Calculated properties

Q: What does r²SCAN + SOC give for La$_3$HfBi$_5$ (P6$_3$/mcm, hexagonal) (r2SCAN lattice parameters and atomic positions) (remark: without dispersion, so weakly bound layers or chains may lie too far apart)?
A: The product ρλ of resistivity and mean free path (constant mean free path, along a) is 94.6 ×10⁻¹⁶ Ω m², the product ρλ of resistivity and mean free path (constant mean free path, along c) is 18.8 ×10⁻¹⁶ Ω m² and the product ρλ of resistivity and mean free path (constant mean free path, from the conductivity's mean over directions) is 40.3 ×10⁻¹⁶ Ω m².

Task: estimate the BEEF-vdW on rescaled rev-vdW-DF2 geometries result for the (112) slab of tetragonal WSi$_2$ with one N atom substituted at the W site 3.1 Å below its Si-terminated surface (structural relaxation displaces nitrogen from the site) (remark: the same calculation in rev-vdW-DF2 missed its lab check on pure metals; metastable, as a structure with a displaced host atom lies lower).
Answer: substitution energy (N taken from gaseous NH3 minus 3/2 H2, W returned to solid W) 3.57 eV and segregation energy (from the like site 5.1 Å deep, negative if this site is favored) -1.17 eV

Task: estimate the RPBE//rev-vdW-DF2 result for the reaction CCHC* → CHC* + C* on Ru(0001) precovered with 3.9 CN per nm² (supercell area of 1.02 nm²).
Answer: reverse activation barrier from the separately adsorbed products 0.83 eV and energy of the transition state less that on the clean surface, both relative to the gas 0.77 eV

Task: estimate the DD-PBE0 + transition-state theory with r²SCAN prefactors result for interstitial H in amorphous In-Ga-Zn oxide (In:Ga:Zn = 5:1:6) (mean over samples) (remark: a learned potential made the glass; the activation energy is too high, to judge by measurements).
Answer: activation energy of the defect's diffusivity (charge +1, 100 to 400 °C) 1.07 eV

Task: estimate the LAK on r²SCAN geometries result for an O atom (bonded to 3 In; to 4 In without the defect; 3.17 Å from the defect) at an O vacancy (charge 0; the missing O was bonded to 3 In; nearest metals In at 1.8 Å, In at 2.3 Å, In at 2.3 Å, In at 3.1 Å and In at 3.6 Å) in amorphous InGaZnO_x (In/Ga/Zn molar ratio 10/1/1) (remark: such values missed their lab check; a learned potential made the glass; it may ionize in a larger cell).
Answer: quadrupole coupling C_Q of ¹⁷O 2.37 MHz

Task: estimate the B3LYP-D4/C-PCM with no outer waters result for Cu(C$_2$H$_2$N$_3$)(H$_2$O)$_5$⁺ (aq) (octahedral, doublet, ligand bound by 1 ring N; ligand, in any protonation state: 1,2,4-triazole).
Answer: bond length from Cu to the ligand's ring N 1.948 Å, shortest bond length from Cu to water 2.024 Å and longest bond length from Cu to water 2.352 Å

Task: estimate the PBEsol result for P on N's site next to a vacancy of N in wurtzite AlN (P63mc) (in the lowest form on its migration path) (remark: a rival form or path lies close; not checked against measurements).
Answer: relaxation volume (charge +1, Fermi level at the valence band top) 13.4 Å³ and relaxation volume (charge +1, Fermi level at the conduction band bottom) 20.0 Å³

Q: What does r²SCAN with semicore states give for an In atom (bonded to 5 O at 2.05 to 2.20 Å) in amorphous InGaZnO_x (In/Ga/Zn molar ratio 1/1/2) (non-defective cell, melt-quench realization 5) (remark: such values missed their lab check, which had only other elements; a learned potential made the glass)?
A: The quadrupole coupling C_Q of ¹¹⁵In is 435 MHz.

Q: What does rev-vdW-DF2 give for the splitting of adsorbed CHC into adsorbed C2 and one hydrogen adatom on the silicon-terminated (210) face of TiSi (axis lengths b < c < a)?
A: The C-H distance in the transition state (breaking bond) is 1.52 Å, the magnitude of the transition state's imaginary frequency (rigid slab) is 1079 cm-1, the net Bader charge on the adsorbate in the transition state is -1.94 e and the zero-point correction to the forward barrier is -0.15 eV.

Q: What does HSE06 give for B interstitial migration in cubic In$_2$O$_3$ (path: the lowest for long-range travel, charge +3) (remark: not checked against measurements)?
A: The migration barrier is 1.89 eV.

Task: estimate the PBEsol on r²SCAN geometries result for Cu migration by the interstitial mechanism in ZrN (Fm-3m) (remark: not checked against measurements).
Answer: migration barrier (in all three dimensions) 0.88 eV, solution energy at the highest saddle (against bulk Cu) 8.06 eV, energy of the true interstitial above the lowest form, where it takes a host atom's site 0.00 eV and migration barrier as a true interstitial, never resting on a host atom's site 0.88 eV

Q: What does PBE0-D3(BJ)//ωB97X-D3(BJ) give for gaseous TiCp(NMe2) (name: (cyclopentadienyl)(dimethylamido)titanium) (remark: not checked against measurements; a ground state's spin is unsure; more diffuse functions might bind the anion more)?
A: The adiabatic electron affinity is 0.22 eV and the anion vertical detachment energy is 0.29 eV.

Q: What does r2SCAN give for interstitial Ru in monoclinic HfO2 (P21/c) (net spin 1 μB at charge +1 and 0 μB at charge 0) (remark: such energies were too low in their lab check)?
A: The vertical emission energy if radiative (electron capture at charge +1) is 0.64 eV and the vertical photoionization energy (electron release from charge 0) is 2.42 eV.

Task: estimate the r²SCAN+rVV10 + harmonic transition-state theory on rescaled rev-vdW-DF2 geometries and vibrations result for outward migration of F at the Si-terminated (111) face of C54-phase TiSi$_2$ (axes a < b < c, 1.5 F atoms/nm², from its most stable site up to 2.15 Å deep to that on the surface) (remark: not checked against measurements; the clean surface is partly reconstructed; almost no barrier, so only a formal rate).
Answer: log10 of the rate constant in s⁻¹ (200 °C) 12.1, log10 of the rate constant in s⁻¹ (300 °C) 12.2 and log10 of the rate constant in s⁻¹ (400 °C) 12.3

Task: estimate the r2SCAN result for N_O + F near the interface of amorphous Al$_2$O$_3$ on amorphous InGaZnO$_4$ (2.5 Å deep in a-InGaZnO$_4$, measured from interface 1) (remark: one site in one model; shallow levels aren't counted; includes a wider rearrangement of the stack).
Answer: stable charge with the Fermi level at the VBM of amorphous InGaZnO4 2 e and stable charge with the Fermi level at the CBM of amorphous InGaZnO4 -2 e

Q: What does r²SCAN+rVV10 give for trimethylsiloxy-functionalized α-cristobalite SiO$_2$(101) (2.4 OSiMe3 and 2.4 OH per nm²) with adsorbed C$_2$H$_6$ (undissociated, 0.61 molecules/nm²) (remark: one of several forms of this termination)?
A: The net Bader charge on the adsorbate is 0.00 e and the vacuum level shift on adsorption is 0.02 eV.

Q: What does r2SCAN give for an extra Mn atom in amorphous SiO2 (charge +3, mean over cells' lowest sites) (remark: this method missed its lab check; a learned potential made the glass)?
A: The distance from Mn to its nearest atom is 1.84 Å.

Task: estimate the LDA result for SrTiO$_3$ with the perovskite structure ((110) film at -2% biaxial strain, space group Imma, pseudocubic axes a ≤ b, single domain at 0 K and fixed strain) (remark: the same calculation in r2SCAN+rVV10 missed its lab check; functionals disagree on whether it's polar; omits the quantum motion that keeps real SrTiO3 non-polar).
Answer: permittivity between fields of ±1 MV/cm (normal to the film) 200, polarization induced by 1 MV/cm (normal to the film) 17.64 μC/cm² and energy density stored at 1 MV/cm (normal to the film) 6.57 J/cm³

Q: What does PBEsol on r²SCAN+rVV10 geometries give for an isolated slab with 8 metal-atom layers built from bulk ferroelectric Pca21 ZrO$_2$ in the (011) orientation (bulk polarization along c, pristine surfaces, named by the polarization of the unrelaxed slab) (remark: not checked against measurements; the film left that phase as it relaxed, and what it became depends on the search)?
A: The excess energy per surface area (mean of both faces, relative to the crystal) is 1.186 J/m², the energy relative to the bulk monoclinic (P21/c) phase is 402.4 meV per cation and the vacuum level at the polarization's positive face minus that at its negative face is 0.00 eV.

Q: What does r²SCAN-D4//PBE0-D3(BJ) give for the gas-phase reaction AuMe(thf) → AuMe + THF (thf: tetrahydrofuran) (remark: this method missed its lab check)?
A: The bond dissociation enthalpy at 298 K is 87.3 kJ/mol.

Q: What does PBEsol + SOC + Landauer transport give for the fcc Ir(111) / Pd3Si-terminated Fe2P-type Pd2Si(0001) junction (written bottom/top, 16:3 surface unit cells matched, mismatch strain up to 1.5%, each crystal twisted by 21° from the previous one (close-packed rows)) (remark: the same calculation in r2SCAN missed its lab check on sharp joins of pure metals; an idealized interface)?
A: The specific resistance is 2.67 fΩ m², the mean electron reflection probability (incident from the lower Ir) is 85.9 %, the mean electron reflection probability (incident from the upper Pd2Si) is 47.2 % and the Landauer conductance per area is 0.2497 ×10¹⁵ S/m².

Q: What does r²SCAN+rVV10 give for trifluoroacetylacetone (enol) adsorbed on Si0.5Ge0.5(100)-(2×1), with one H on each dimer atom (undissociated, 0.82 molecules/nm²) (remark: one random arrangement of the alloy; at best metastable, as a reacted form is lower in r2SCAN+rVV10)?
A: The deformation energy of the surface is 0.04 eV, the deformation energy of the adsorbate is 0.01 eV, the interaction energy of the deformed adsorbate and surface is -0.44 eV and the nonlocal dispersion term of the adsorption energy is -0.38 eV.

Q: What does rev-vdW-DF2 give for SiC adsorbed on the Mo(110) surface?
A: The net Bader charge on the adsorbate is -1.10 e, the work function change on adsorption (one adsorbate per 1.12 nm²) is 0.08 eV and the highest harmonic wavenumber of the adsorbate is 641 cm-1.

Q: What does r²SCAN+rVV10 give for the reaction Hf-O + H2O → Hf-OH + H-O of one molecule with one Hf-O bond in amorphous HfSiO4 (at one 2.1 Å bond picked for a low transition state, with the attacked Hf bonded to 5 O, and the leaving O to 3 Hf at angles of 97° and 108° to the bond) (remark: a learned potential made the glass)?
A: The zero-point correction to the energy of the molecule beside the bond before it reacts (relative to the free gas and the empty glass) is 0.12 eV.

Task: estimate the r²SCAN + Boltzmann transport with a constant mean free path result for ZrPtAl (P-62m, hexagonal) (r2SCAN lattice parameters and atomic positions) (remark: this method missed its lab check; so anisotropic that a polycrystal's value can lie far from the mean).
Answer: ordinary weak-field Hall coefficient at 295 K (negative if electron-like) (field along a) 5.37 ×10⁻¹⁰ m³/C, ordinary weak-field Hall coefficient at 295 K (negative if electron-like) (field along c) 8.47 ×10⁻¹⁰ m³/C and ordinary weak-field Hall coefficient at 295 K (negative if electron-like) (averaged over directions) 6.40 ×10⁻¹⁰ m³/C

Q: What does r2SCAN give for a Ga atom (bonded to 4 O; 3.52 Å from the defect) at interstitial H (charge -1; as H on metal; nearest metals Zn at 1.7 Å, In at 2.0 Å, Ga at 2.4 Å, Zn at 3.0 Å and Ga at 3.1 Å) in amorphous InGaZnO$_4$ quenched at 3 K/ps (remark: such values missed their lab check; a learned potential made the glass; usually not the lowest form at this charge)?
A: The quadrupole coupling C_Q of ⁷¹Ga is 15.8 MHz and the field-gradient asymmetry η is 0.25.

Q: What does ωB97M-V/SMD//B3LYP-D4 with no outer waters and a literature proton hydration energy give for the acid dissociation equilibrium C$_4$H$_6$O$_5$ ⇌ H⁺ + C$_4$H$_5$O$_5$⁻ in aqueous solution (ligand, in any protonation state: L-malate) (remark: this method missed its lab check; the method's mean absolute error on like measurements is 3.0 log units)?
A: The pKa at 25 °C is 0.9 and the standard Gibbs energy of reaction at 25 °C is 5.2 kJ/mol.

Task: estimate the LAK on r²SCAN geometries result for an O atom (bonded to 2 In and 2 Zn; 3.95 Å from the defect) at interstitial H (charge -1; as a hydroxyl; nearest metals In at 2.3 Å, Zn at 2.4 Å, Zn at 2.5 Å, Zn at 2.5 Å and Zn at 2.6 Å) in amorphous InZnO_x (In/Zn = 1/5) (remark: such values missed their lab check; a learned potential made the glass; metals trap two of the electrons, and in HSE06 such forms are almost never as stable as charge +1).
Answer: quadrupole coupling C_Q of ¹⁷O -2.24 MHz

Q: What does r²SCAN+rVV10 give for the reaction Si-O + H2O → Si-OH + H-O of one molecule with one Si-O bond in amorphous SiOₓ with x = 1.5 (modelled as Si44O66) (at one 1.63 Å bond picked as typical, with the attacked Si bonded to 4 O, and the leaving O to 2 Si at an angle of 156° to the bond, before the molecule comes) (remark: the glass is a bond-switching model)?
A: The Bader charge of the attacked Si is 3.27 e and the Bader charge of the leaving O is -1.64 e.

Q: What does r²SCAN+rVV10 give for monoclinic P21/c Hf$_{0.5}$Zr$_{0.5}$O$_2$ (on a (101) polar-phase template at +2% epitaxial strain, in its own energetically favored orientation, one Hf$_{16}$Zr$_{16}$O$_{64}$ quasirandom configuration)?
A: The effective coordination number of Hf is 6.7, the mean bond length of Hf is 2.111 Å, the effective coordination number of Zr is 6.7, the mean bond length of Zr is 2.123 Å, the effective coordination number of O is 3.4 and the mean bond length of O is 2.113 Å.

Q: What does transition-state theory on r²SCAN+rVV10 give for the reaction MoCl5 → MoCl4* + Cl* at a full inhibitor layer of C6H6 (bound by C6H6 → C6H5* + ½ H2; 2.7 per nm²) on bare (110) face of tungsten (1.48 nm² periodic slab, gas held at 10 Pa) (remark: not checked against measurements; each molecule is taken to wait as the bound ion; from a constrained structure, not a true saddle; the adsorbed precursor is ionized, so this holds only at about one per cell; the inhibitors move aside, over an unknown barrier; the rate leaves out the wait in a deeper state, so may be far too fast; the top may be a constrained point on the way into the layer; with estimated vibrations)?
A: The Arrhenius activation energy of the reaction from the adsorbed state (400 °C) is 1.02 eV, the log10 of the prefactor of the reaction from the adsorbed state in s⁻¹ (400 °C) is 12.7, the log10 of the rate constant of the reaction from the adsorbed state in s⁻¹ (400 °C) is 5.1 and the log10 of the forward rate per site in s⁻¹, ignoring the reverse reaction (400 °C) is 4.0.

Q: What does HSE06 (relaxed in HSE06) give for a single F-for-O substitution in an amorphous oxide with cation composition In:Ga:Zn = 2:3:1 (site: O, original bond lengths: O–Ga 1.94 and 2.06 Å, O–In 2.23 and 2.37 Å) (remark: a learned potential made the glass; not checked against measurements; one site in one model)?
A: The transition level below conduction band (+1/-1) is -0.77 eV.